Crystal & Space group & System & Theory & Remark & Result \\
\hline
ScRhCoIn & F-43m & - & DFT-r2SCAN & - & density of states within about 0.4 eV of the Fermi energy 0.396 states/eV per atom \\
Cd₄ZnS₄Te & R3m, rhombohedral & - & DFT-PBEsol & - & bulk modulus B0 57 GPa \\
La2STe2 & Cmc21 & Se substituting for Te (10-fold site), 1 in 12 & TM & doubtful: it includes the strain energy of another functional's geometry & substitution energy E_sub -0.63 eV \\
Mg3Zn2Sn & P4/mmm & (110) surface, 7.0 Å film & BEEF-vdW & - & density of states within about 0.2 eV of the Fermi energy 0.377 states/eV per atom \\
MgCrF₆(11-20) surface & P312, trigonal & film thickness 4.8 Å & DFT-HSE06 & doubtful: this k-mesh is coarse for a metal & electron affinity 7.10 eV \\
PtNiO₂ & - & thin film exposing the (11-20) face, approximately 7 Å thick, indexed in the unit cell of the ordered structure & DFT-PBEsol & not the ground state; doubtful & near-EF spin polarization 23.69 % \\
La₂ScTaO₇ & Imma, orthorhombic & Cd incorporated on the Sc sublattice, 1 out of 4 & r2SCAN+rVV10 & - & net magnetic moment of the simulation cell (spin only) 1 Bohr magnetons; largest single-site spin moment (m_max) 0.275 Bohr magnetons \\
Mg₃Ni₅O₈ & R-3m, rhombohedral & - & DFT-PBEsol & not the ground state; doubtful & density of states within about 0.4 eV of the Fermi energy 0.095 states/eV per atom; near-EF spin polarization -38.52 %; largest single-site spin moment (m_max) 1.559 Bohr magnetons \\
Sc₂ZrAl₅(100) surface & I4/mmm, tetragonal & film thickness 4.1 Å & DFT-PBEsol & - & γ_surf 1.55 J m⁻² \\
L12 CrPt₃ & Pm-3m, cubic & Ca incorporated on the Cr sublattice, 1 out of 8 & PBEsol+DMFT & - & long-time d-shell moment in the paramagnet (maximum over sites) 3.653 Bohr magnetons; maximum short-time (τ = 0) d-shell moment 3.865 Bohr magnetons \\
SrIrZnGa & R3m, rhombohedral & neutral Ir-site vacancy, 32-site supercell, all Δμ = 0 relative to the elemental phases & DFT-r2SCAN & - & defect formation enthalpy ΔHf 1.37 eV \\
ordered Sn₀.₆Ge₀.₄ & C2, monoclinic & neutral Ge-site vacancy (site 2 of 4), 30-site supercell, μ_Ge at the Ge-rich limit & MACE-MPA-0 (machine-learned potential) & - & defect formation enthalpy ΔHf 0.78 eV \\